Calculated properties

At the r2SCAN ΔSCF level, the Na_i–C_Si complex in alpha-quartz silicon dioxide (space group P3221) (charge +1, atom: C with 4 O at 1.36 to 1.43 Å, part of the defect) (remark: such values missed their lab check) shows a core-level C 1s binding-energy shift (relative to C on Si's site at charge 0) of 1.02 eV, an initial-state part of the C 1s shift (relative to C on Si's site at charge 0) of 1.05 eV and a final-state (screening) part of the C 1s shift (relative to C on Si's site at charge 0) of -0.03 eV.